Simulation summary

We ran BEEF-vdW on SnCuRhTi (F-43m, no. 216) and found that its formation energy is -0.43 eV atom⁻¹.
When ZnAu2Hf (P4/mmm, no. 123) is calculated with DFT-r2SCAN, the formation energy is -0.39 eV atom⁻¹.